| Formula | Symmetry | Case | Method | Remark | Isotropic ¹⁷O hyperfine coupling a [MHz] | Axial ¹⁷O hyperfine coupling b (A∥ = a + 2b) [MHz] | Quadrupole coupling eQVzz/h of ¹⁷O [MHz] | Net spin on the atom (in its Voronoi cell) [electrons] |
|---|---|---|---|---|---|---|---|---|
| α-Al2O3 | R-3c | C on O's site next to Mg on Al's site, charge 0, spin 1/2, about C1 symmetry, nucleus: O with 3 Al at 1.82 to 2.06 Å and 1 Mg at 2.05 Å, 2.54 Å from the atom with the most spin | PBEsol on HSE06 geometries | - | -24.4 | -10.4 | 2.16 | 0.066 |
| HfZrO4 | Pc | Al on Hf's site next to N on O's site, polar orthorhombic phase, Hf and Zr in alternate (001) planes, charge +1, spin 1/2, on the O site with 2 Hf and 1 Zr at a mean 2.11 Å, about C1 symmetry, nucleus: O with 1 Al at 1.92 Å and 2 Zr at 2.05 to 2.14 Å, 2.66 Å from the atom with the most spin | PBEsol on HSE06 geometries | - | -4.80 | -3.92 | 1.52 | 0.024 |
| monoclinic ZrO2 | - | Ga–N complex (Ga_Zr–N_O), charge -1, spin 1/2, on the O site with 3 Zr at a mean 2.09 Å, about C1 symmetry, nucleus: O with 1 Ga at 1.93 Å and 2 Zr at 2.01 to 2.13 Å, 2.82 Å from the atom with the most spin | DD-PBE0 on HSE06 geometries | this charge is never the stable one | -4.00 | -2.15 | -1.96 | 0.011 |
| baddeleyite-type HfO2 | - | Mg–Si complex (Mg_Hf–Si_Hf), charge -1, spin 1/2, about C1 symmetry, nucleus: O with 1 Si at 1.83 Å and 2 Hf at 2.10 to 2.11 Å, 2.47 Å from the atom with the most spin | DD-PBE0 on HSE06 geometries | this charge is never the stable one | -3.17 | -3.36 | -2.88 | 0.017 |
| beta-Ga2O3 | C2/m | Fe–H complex (Fe_Ga–H_i), charge 0, spin 2, on the Ga site with 6 O at a mean 2.00 Å, about C1 symmetry, nucleus: O with 2 Ga at 1.80 to 1.89 Å and 1 Fe at 2.06 Å, 2.06 Å from the atom with the most spin | DD-PBE0 on HSE06 geometries | - | -11.2 | -1.75 | -4.44 | 0.046 |